DFT results

Q: What does PBEsol give for ordered In0.5Ga0.25Al0.25N in #156?
A: The elastic stiffness c33 is 314.7 GPa, the elastic stiffness c44 is 58.46 GPa, the Poisson's ratio (Voigt–Reuss–Hill average) is 0.303, the empirical-model Hv is 10.84 GPa, the longitudinal sound velocity v_l (polycrystalline) is 6.490 km s⁻¹ and the S-wave velocity of the polycrystalline material is 3.450 km s⁻¹.

Q: What does r²SCAN give for InAg4Ba2Ge3 in #115?
A: The elastic stiffness c33 is 87.10 GPa, the elastic stiffness c44 is 32.49 GPa, the Poisson's ratio (Voigt–Reuss–Hill average) is 0.307, the longitudinal sound velocity v_l (polycrystalline) is 3.631 km s⁻¹, the S-wave velocity of the polycrystalline material is 1.917 km s⁻¹ and the Debye characteristic temperature from elastic data is 221.3 K.

Task: estimate the r²SCAN result for Sc5RuPd4 in P4/mmm.
Answer: elastic stiffness c33 187.0 GPa, elastic stiffness c44 47.55 GPa, Poisson's ratio (Voigt–Reuss–Hill average) 0.328, longitudinal sound velocity v_l (polycrystalline) 5.191 km s⁻¹, S-wave velocity of the polycrystalline material 2.624 km s⁻¹ and Debye characteristic temperature from elastic data 337.2 K

Task: estimate the r²SCAN result for IrFe2B3 in #155.
Answer: elastic stiffness c33 710.1 GPa, elastic stiffness c44 199.3 GPa, Poisson's ratio (Voigt–Reuss–Hill average) 0.282, longitudinal sound velocity v_l (polycrystalline) 7.089 km s⁻¹, S-wave velocity of the polycrystalline material 3.905 km s⁻¹ and Debye characteristic temperature from elastic data 624.1 K

Q: What does HSE06 give for CuK4RbAs2 in #166?
A: The elastic stiffness c33 is 42.80 GPa, the elastic stiffness c44 is 2.77 GPa, the Poisson's ratio (Voigt–Reuss–Hill average) is 0.324, the longitudinal sound velocity v_l (polycrystalline) is 3.059 km s⁻¹, the S-wave velocity of the polycrystalline material is 1.560 km s⁻¹ and the Debye characteristic temperature from elastic data is 164.0 K.

Q: What does r²SCAN give for WAu4 in I4/m?
A: The elastic stiffness c33 is 209.1 GPa, the elastic stiffness c44 is 32.22 GPa, the Poisson's ratio (Voigt–Reuss–Hill average) is 0.421, the longitudinal sound velocity v_l (polycrystalline) is 3.483 km s⁻¹, the S-wave velocity of the polycrystalline material is 1.284 km s⁻¹ and the Debye characteristic temperature from elastic data is 168.8 K.

Q: What does PBEsol give for GaMo3C2 in #194?
A: The elastic stiffness c33 is 359.2 GPa, the elastic stiffness c44 is 128.3 GPa, the Poisson's ratio (Voigt–Reuss–Hill average) is 0.292, the longitudinal sound velocity v_l (polycrystalline) is 6.716 km s⁻¹, the S-wave velocity of the polycrystalline material is 3.640 km s⁻¹ and the Debye characteristic temperature from elastic data is 526.0 K.

Q: What does PBEsol give for TaTi6 in I4/mmm?
A: The elastic stiffness c33 is 153.2 GPa, the elastic stiffness c44 is 36.67 GPa, the Poisson's ratio (Voigt–Reuss–Hill average) is 0.400, the longitudinal sound velocity v_l (polycrystalline) is 4.828 km s⁻¹, the S-wave velocity of the polycrystalline material is 1.974 km s⁻¹ and the Debye characteristic temperature from elastic data is 260.4 K.

Task: estimate the r²SCAN result for AlIr6Zr in #123.
Answer: elastic stiffness c33 399.1 GPa, elastic stiffness c44 192.1 GPa, Poisson's ratio (Voigt–Reuss–Hill average) 0.305, longitudinal sound velocity v_l (polycrystalline) 5.139 km s⁻¹, S-wave velocity of the polycrystalline material 2.720 km s⁻¹ and Debye characteristic temperature from elastic data 368.9 K

Q: What does PBEsol give for PdCoGeSi3 in #160?
A: The elastic stiffness c33 is 179.0 GPa, the elastic stiffness c44 is 43.84 GPa, the Poisson's ratio (Voigt–Reuss–Hill average) is 0.376, the longitudinal sound velocity v_l (polycrystalline) is 5.783 km s⁻¹, the S-wave velocity of the polycrystalline material is 2.581 km s⁻¹ and the Debye characteristic temperature from elastic data is 355.4 K.

Q: What does r2SCAN+rVV10 give for ordered Hf0.8Ti0.2S0.2Se1.8 in #156?
A: The elastic stiffness c33 is 37.56 GPa, the elastic stiffness c44 is 11.45 GPa and the Poisson's ratio (Voigt–Reuss–Hill average) is 0.215.

Q: What does PBEsol give for Ni4HfS4 in #121?
A: The elastic stiffness c33 is 156.6 GPa, the elastic stiffness c44 is 28.56 GPa, the Poisson's ratio (Voigt–Reuss–Hill average) is 0.383, the longitudinal sound velocity v_l (polycrystalline) is 5.044 km s⁻¹, the S-wave velocity of the polycrystalline material is 2.199 km s⁻¹ and the Debye characteristic temperature from elastic data is 293.2 K.

Task: estimate the r²SCAN result for CoOsCaC2 in #119.
Answer: elastic stiffness c33 176.2 GPa, elastic stiffness c44 8.87 GPa and Poisson's ratio (Voigt–Reuss–Hill average) 0.349

Q: What does PBEsol give for TiNb2GeC4 in #156?
A: The elastic stiffness c33 is 180.2 GPa, the elastic stiffness c44 is 61.99 GPa, the Poisson's ratio (Voigt–Reuss–Hill average) is 0.381, the longitudinal sound velocity v_l (polycrystalline) is 6.591 km s⁻¹, the S-wave velocity of the polycrystalline material is 2.888 km s⁻¹ and the Debye characteristic temperature from elastic data is 411.4 K.

Q: What does PBEsol give for Be4KAs3 in #123?
A: The elastic stiffness c33 is 71.81 GPa, the elastic stiffness c44 is 21.78 GPa, the Poisson's ratio (Voigt–Reuss–Hill average) is 0.240, the longitudinal sound velocity v_l (polycrystalline) is 4.923 km s⁻¹, the S-wave velocity of the polycrystalline material is 2.881 km s⁻¹ and the Debye characteristic temperature from elastic data is 369.4 K.

Task: estimate the r²SCAN result for LaPdAl5 in P4/mmm.
Answer: elastic stiffness c33 187.3 GPa, elastic stiffness c44 50.70 GPa, Poisson's ratio (Voigt–Reuss–Hill average) 0.219, longitudinal sound velocity v_l (polycrystalline) 5.935 km s⁻¹, S-wave velocity of the polycrystalline material 3.560 km s⁻¹ and Debye characteristic temperature from elastic data 435.2 K

Task: estimate the HSE06 result for TiZnIn in P63/mmc.
Answer: elastic stiffness c33 200.8 GPa, elastic stiffness c44 67.26 GPa, Poisson's ratio (Voigt–Reuss–Hill average) 0.255, longitudinal sound velocity v_l (polycrystalline) 5.084 km s⁻¹, S-wave velocity of the polycrystalline material 2.917 km s⁻¹ and Debye characteristic temperature from elastic data 371.0 K

Q: What does r²SCAN give for ordered Hf0.5Ti0.5PdGe2 in #99 (on the lattice of HfTiNi2Ge4)?
A: The elastic stiffness c33 is 263.2 GPa, the elastic stiffness c44 is 96.45 GPa, the Poisson's ratio (Voigt–Reuss–Hill average) is 0.297, the longitudinal sound velocity v_l (polycrystalline) is 5.474 km s⁻¹, the S-wave velocity of the polycrystalline material is 2.940 km s⁻¹ and the Debye characteristic temperature from elastic data is 395.1 K.

Task: estimate the PBEsol result for SrY2Cl8 in P4/mmm.
Answer: elastic stiffness c33 58.52 GPa, elastic stiffness c44 9.36 GPa, Poisson's ratio (Voigt–Reuss–Hill average) 0.306, longitudinal sound velocity v_l (polycrystalline) 4.436 km s⁻¹, S-wave velocity of the polycrystalline material 2.346 km s⁻¹ and Debye characteristic temperature from elastic data 262.9 K

Q: What does SOGGA give for HfSe in #194?
A: The elastic stiffness c33 is 279.4 GPa, the elastic stiffness c44 is 157.5 GPa, the Poisson's ratio (Voigt–Reuss–Hill average) is 0.224, the longitudinal sound velocity v_l (polycrystalline) is 4.868 km s⁻¹, the S-wave velocity of the polycrystalline material is 2.902 km s⁻¹ and the Debye characteristic temperature from elastic data is 362.2 K.

Task: estimate the r²SCAN result for AgSc2CSn in #123 (on the lattice of MgSc2CSn).
Answer: elastic stiffness c33 189.6 GPa, elastic stiffness c44 48.62 GPa, Poisson's ratio (Voigt–Reuss–Hill average) 0.264, longitudinal sound velocity v_l (polycrystalline) 5.439 km s⁻¹, S-wave velocity of the polycrystalline material 3.081 km s⁻¹ and Debye characteristic temperature from elastic data 388.3 K

Q: What does PBEsol give for Cr7Ta in #139 (at 6 GPa)?
A: The elastic stiffness c33 is 510.7 GPa, the elastic stiffness c44 is 95.00 GPa, the Poisson's ratio (Voigt–Reuss–Hill average) is 0.318, the longitudinal sound velocity v_l (polycrystalline) is 6.822 km s⁻¹, the S-wave velocity of the polycrystalline material is 3.524 km s⁻¹ and the Debye characteristic temperature from elastic data is 517.0 K.

Task: estimate the r²SCAN result for ZrGeO4 in I41/amd.
Answer: elastic stiffness c33 440.9 GPa, elastic stiffness c44 91.64 GPa, Poisson's ratio (Voigt–Reuss–Hill average) 0.314, longitudinal sound velocity v_l (polycrystalline) 7.895 km s⁻¹, S-wave velocity of the polycrystalline material 4.115 km s⁻¹ and Debye characteristic temperature from elastic data 602.0 K

Q: What does r²SCAN give for GdAgOS in P4/nmm?
A: The elastic stiffness c33 is 110.1 GPa, the elastic stiffness c44 is 26.07 GPa, the maximum site-projected spin moment is 6.917 μ_B, the Poisson's ratio (Voigt–Reuss–Hill average) is 0.308, the longitudinal sound velocity v_l (polycrystalline) is 4.292 km s⁻¹ and the S-wave velocity of the polycrystalline material is 2.261 km s⁻¹.